low-density a-InGaZnO4 (ρ = 5.24 g/cm³), O atom (neighbours Zn at 1.90 Å (which has 4 O), In at 2.02 Å (4 O), In at 2.18 Å (6 O); 2.43 Å from the defect) at interstitial H (charge 0; as H on metal; nearest metals Zn at 1.8 Å, In at 2.4 Å, Zn at 2.6 Å, In at 2.7 Å and Zn at 2.8 Å) by HSE06 on r²SCAN geometries (remark: a learned potential made the glass; the structure isn't a minimum in HSE06; this form is never the stable one in HSE06) → Fermi contact coupling A_iso of ¹⁷O -16.4 MHz, ¹⁷O hyperfine principal value (smallest in magnitude) 13.2 MHz, ¹⁷O hyperfine coupling Ayy (intermediate-magnitude principal value) 13.4 MHz, largest-magnitude principal value of the ¹⁷O hyperfine tensor -75.8 MHz